First-principles data

When an unsupported (011) nanosheet comprising 8 cationic layers of orthorhombic Pca21-ZrO2 (polar c direction, ε∥ = -3% (biaxial), both faces bare) is calculated with HSE06 on r²SCAN+rVV10 geometries (remark: not checked against measurements; it may have no barrier to the lower form; only metastable), the difference in vacuum energy level, positively poled face minus negatively poled face is -1.50 eV.